With PW6B95-D3(BJ)//ωB97X-D3(BJ), we obtain for the reactant complex of the gas-phase ligand exchange Ta((CH3)3CN)(N(CH3)2)3 + BH3 → TaH((CH3)3CN)(N(CH3)2)2 + BH2N(CH3)2 (multiplicity: singlet) (remark: not checked against measurements) a H − H(separated reactants) at 298 K of -175.3 kJ/mol. With HSE06 hybrid DFT, we obtain for As on N's site next to Sc on Ga's site in wurtzite GaN in P63mc (charge +2, spin 1, about Cs symmetry, nucleus: Sc with 4 N at 2.04 to 2.26 Å, 1 As at 2.52 Å and 3 Ga at 2.73 Å, part of the defect, 2.52 Å from the atom with the most spin) (remark: transition-metal guests' couplings missed their lab check) a weakest principal component of the scandium-45 hyperfine interaction of -10.9 MHz, an intermediate-magnitude principal value of the ⁴⁵Sc hyperfine tensor of -11.1 MHz, a largest-magnitude principal ⁴⁵Sc HFCC of -13.3 MHz and a core-polarization contribution to the ⁴⁵Sc isotropic hyperfine coupling constant of 0.42 MHz. Calculations on Bi on Si's site next to interstitial N in diamond cubic Si in Fd-3m (charge +1, spin 1/2, about Cs symmetry, nucleus: N with 3 Si at 1.73 to 1.76 Å, part of the defect, 1.73 Å from the atom with the most spin) with r2SCAN on HSE06 geometries (remark: sensitive to the k-mesh) yield a ¹⁴N NQCC of -2.32 MHz and a local spin population from Voronoi analysis of 0.030 electrons. Calculations on an O atom (bonded to 1 In and 3 Zn; 2.73 Å from the defect) at an O vacancy with one H 4.2 Å away (charge -1; as H on metal; the missing O was bonded to 1 Ga and 3 Zn; the metals nearest to the vacant site are Zn at 1.4 Å, Zn at 1.4 Å, Zn at 1.6 Å, Zn at 3.4 Å and Zn at 3.4 Å) in a-InGaZnO (In:Ga:Zn = 1:3:6) with HSE06 on r2SCAN geometries (remark: such values missed their lab check; a learned potential made the glass; metals trap two of the electrons, and in HSE06 such forms are almost never as stable as charge +1) yield a C_Q (e²qQ/h) of ¹⁷O of 2.41 MHz. Calculations on an ordered monolayer of the amine C6H7N (R-NH2 → RNH2*, R = phenyl) on pristine Al(111) (areal density 3.63 nm⁻², 1-molecule supercell) with rev-vdW-DF2 (remark: this kind of calculation missed its lab check; such tilts were far too large) yield a tail tilt angle θ from the surface normal of 48 °. With PBEsol on HSE06 geometries, we obtain for Co on the Ti site in rutile titania (charge +2, spin 3/2, about Cs symmetry, nucleus: O with 3 Ti at 1.87 to 2.14 Å, 2.72 Å from the atom with the most spin) (remark: a lower, rearranged state exists) an isotropic ¹⁷O hyperfine constant A_iso of -1.84 MHz, a ¹⁷O anisotropic HFCC A_aniso (A∥ = A_iso + 2A_aniso) of 1.50 MHz, a ¹⁷O quadrupole coupling constant of -1.44 MHz and a local spin population from Voronoi analysis of 0.052 electrons. Calculations on the Pd interstitial in ordered Ga0.875Al0.125As in F-43m (ordered alloy, elemental reference states for all atomic chemical potentials) with HSE06 hybrid DFT (remark: a lower state may be missing; a hybrid suits this metal reservoir poorly; not checked against measurements) yield a formation energy with the Fermi level at midgap of 0.82 eV, an energetically most favorable charge state, Fermi level halfway between VBM and CBM of 0.00 e and a formation energy in the 0 charge state with the Fermi level at the valence band maximum of 0.82 eV. With r2SCAN meta-GGA, we obtain for substitutional Te on the Ge site at the 90° Shockley partial dislocation in germanium in Fd-3m (Burgers vector 1/6⟨112⟩, line along ⟨110⟩, glide plane (111), core structure: glide set, with the double-period reconstruction, one defect per 16.1 Å of line) a nearest-neighbor distance of Te at the dislocation core, charge state +1 of 2.67 Å, a q_Löwdin(Te) at the dislocation core, defect charge q = +1 of 0.33 e, a local magnetic moment of Te at the dislocation core, charge state +1 (Hirshfeld partitioning) of 0.08 μ_B, a separation between the most favourable binding site and the centre of the dislocation core in charge state +1 of 2.9 Å and a percentage excess in Voronoi volume, in the pristine core, at its preferred site in charge state +1 of 3.1 %. With r2SCAN+rVV10, we obtain for a 5-atom Pd cluster on W(110), with half a layer of O in threefold hollows (2×1) (lowest heaped or upright form) a smallest Pd-Pd separation within the cluster of 2.53 Å, a d_min to surface O of 2.12 Å, a total Bader charge of the cluster of -0.72 e, a Σm_Hirshfeld over the cluster atoms (spin only) of 0.0 μ_B and an E_adh (vs. isolated cluster at its as-adsorbed geometry, positive if bound) of 10.25 eV. Calculations on an O atom (bonded to 4 Zn at 1.91 to 2.03 Å) in amorphous ternary oxide containing indium and zinc in a mole ratio of 1 to 5 (defect-free, melt-quenched sample 6) with r2SCAN with semicore states (remark: such values missed their lab check; a learned potential made the glass) yield a C_Q (e²qQ/h) of ¹⁷O of 2.18 MHz. Calculations on Be diffusion by exchange with a vacancy in intermetallic ScAl in Pm-3m (Sc-site substitutional–vacancy pair, vacancy also on the Sc site) with RPBE on r2SCAN geometries (remark: not checked against measurements; may not be converged with the cell's size) yield an impurity–vacancy binding energy (positive if attractive) of 0.18 eV. With HISS + transition-state theory with a kT/h prefactor, we obtain for a Ga dangling bond (backed by two As and one O) near the interface of Al2O3 on cation-terminated In0.5Ga0.5As(001) (0.5 Å into the In0.5Ga0.5As from interface 2, the lower cation-terminated (001) face of In0.5Ga0.5As against Al2O3, total charge -1, reaction: Ga-H → bare Ga + H in a nearby bond) (remark: one path at one site in one model; the bonds that change differ from those named; not checked against measurements) a log10 of the ZPE-corrected forward rate constant in s⁻¹ at 125 °C of -5.4, a log10 of the ZPE-corrected forward rate constant in s⁻¹ at 400 °C of 2.3, a log10(k_rev/s⁻¹) with zero-point energy correction at 125 °C of 7.8 and a log10(k_rev/s⁻¹) with zero-point energy correction at 400 °C of 10.1. With HSE06 hybrid DFT, we obtain for Zn on the Ge site in argutite (germania) (charge 0, spin 1, about Cs symmetry, nucleus: O with 3 Ge at 1.89 to 1.90 Å, 2.63 Å from the atom with the most spin, mean of 2 alike) a smallest-magnitude principal value of the ¹⁷O hyperfine tensor of 0.79 MHz, a principal component of A(¹⁷O) with the second-largest magnitude of 1.05 MHz, a ¹⁷O HFC principal value Aii (greatest in magnitude) of -7.64 MHz and a core spin-polarisation contribution to A_iso(¹⁷O) of 2.32 MHz. Calculations on an ordered monolayer of the phosphonic acid C4H11O3P (R-PO(OH)2 → RPO3H* + H*, R = butyl, H* on a surface anion) on clean Cu2O(111) with BEEF-vdW on rev-vdW-DF2 geometries (remark: not checked against measurements; a non-stoichiometric surface may be more stable; a small difference, which magnifies errors; at one density or more, not every molecule is bonded to the surface; at one density or more, protons moved, so the layer isn't quite the equation's product; at one density or more, includes a rearrangement of the surface) yield a ΔE_rxn per additional molecule for a coverage change from 3.23 to 4.84 nm⁻² (exothermic if negative) of -0.7 eV. Calculations on a free-standing (001) slab of monoclinic (P21/c) Hf0.5Zr0.5O2 with 6 cation layers (Hf–Zr plane-alternated film, 2×1 periodicity, bare, 2 Lu_Hf and 1 V_O per cell of area 53 Å², dopants in the second cation layer on the lower-vacuum-level side of the undoped film) with LDA on r2SCAN+rVV10 geometries (remark: the same calculation in r2SCAN+rVV10 missed its lab check) yield an E_seg of Lu from mid-film, negative = favorable of -0.096 eV per Lu. With HSE06 ΔSCF on r2SCAN+rVV10 geometries, we obtain for an N atom (in C12H31MoN4; bonded to 2 C and Mo; accepting an H bond from O) of reacted Mo(NtBu)2(NMe2)2 (turned into C12H31MoN4 (with H from the slab, on O)) on amorphous Al2O3 with 7.2 OH per nm² (coverage 0.45 per nm²) (remark: its lab check passed, but had no case like this; one small patch, and a learned potential made the glass; the surface is metastable, as it has a lower form; other products may be lower) a binding energy Eb of the nitrogen 1s level with respect to the vacuum level of the surface without adsorbates (calibrated to one measured line) of 403.43 eV. Calculations on an O atom (bonded to 3 In and 1 Ga at 2.07 to 2.26 Å) in amorphous In-Ga oxide (In:Ga = 2:1) (defect-free, quenched sample 5) with r2SCAN with semicore states (remark: such values missed their lab check; a learned potential made the glass) yield a C_Q (e²qQ/h) of ¹⁷O of 2.71 MHz. With r2SCAN on HSE06 geometries, we obtain for Be on C's site in 4H-SiC in P63mc (4H polytype, charge -1, spin 1/2, on the quasi-cubic site of C, about Cs symmetry, nucleus: Si with 4 C at 1.89 to 1.91 Å, 3.15 Å from the atom with the most spin) (remark: the isotropic part lacks core polarization) an isotropic HFCC of ²⁹Si of 3.33 MHz and an anisotropic HF interaction constant b for ²⁹Si (defined by A∥ = a + 2b) of -1.53 MHz. With harmonic transition-state theory on RPBE//rev-vdW-DF2, we obtain for splitting of chemisorbed HCHO into adsorbed HCO and a hydrogen adatom on Al-terminated Ni2Al3(10-11) (remark: the barrier may be too low, as DFT didn't follow the whole path) a log10 of the rate constant of the forward reaction in s⁻¹ at 200 °C of 5.6, a log10 of the rate constant of the forward reaction in s⁻¹ at 300 °C of 7.0, a log10 of the rate constant of the forward reaction in s⁻¹ at 400 °C of 7.9, a log10 of the reverse rate coefficient in s⁻¹ per surface site at 300 °C, for unit coverages of the reacting species of 5.4 and a log10 of the reactive sticking probability at 300 °C of 0.0. Calculations on Hf on the Al site complexed with an Al vacancy defect in wurtzite aluminum nitride (charge +1, spin 3/2, about Cs symmetry, nucleus: N with 3 Al at 1.87 to 1.89 Å, with the most spin, mean of 2 alike) with HSE06 hybrid DFT (remark: the ground state is unsure) yield a ¹⁴N HFC principal value Aii (lowest in magnitude) of -3.03 MHz, a nitrogen-14 hyperfine interaction tensor eigenvalue with the middle absolute value of -3.08 MHz, a ¹⁴N hyperfine A-tensor eigenvalue with the largest absolute value of 34.5 MHz and a core-polarization correction to the ¹⁴N Fermi-contact hyperfine coupling of -12.4 MHz. Calculations on a Cl atom (bonded to W; Cl-W 2.30 Å) of intact adsorbed WCl5 on bare CoSi2(111) slab whose topmost trilayer is Si–Co–Si (surface concentration Γ = 0.91 nm⁻²) with RPBE ΔSCF on r2SCAN+rVV10 geometries (remark: its lab check passed, but had no case like this; may be in another magnetic state; at best metastable, as a reacted form is lower) yield a BE(Cl 2p3/2) relative to the Fermi edge with single-line experimental calibration of 197.94 eV. With HISS, we obtain for C on the O site in bixbyite indium(III) oxide (net magnetization 1 μB (q = +5), 0 μB (q = +4), metastable geometry for q = +4) (remark: it has rearranged away from the named sites; one charge is never the lowest (negative U); the same atoms are lower as another defect; an unsure charge correction) a mass-weighted atomic displacement between the relaxed +5 and +4 charge states of 4.57 amu^½ Å and a maximum atomic displacement between charge states +5 and +4 of 0.33 Å. With r2SCAN+rVV10//rev-vdW-DF2, we obtain for CCCHCO adsorbed on Ir(100) (remark: the same calculation in rev-vdW-DF2 missed its lab check) a formation energy (gas-phase references: CH4, H2O, H2) of 5.05 eV. Calculations on the Br interstitial in nickel in Fm-3m (FM, p_HBr = p_H2 = 1 bar, compound phases excluded) with r2SCAN on rescaled RPBE geometries (remark: not checked against measurements; the small cell strains the interstitial, raising its energy; this functional tends to overestimate metals' moments) yield a log₁₀ solubility of Br (Br/host atomic ratio) at 100 °C of -105.2, a log₁₀ solubility of Br (Br/host atomic ratio) at 400 °C of -60.4 and a log₁₀ solubility of Br (Br/host atomic ratio) at 800 °C of -39.5.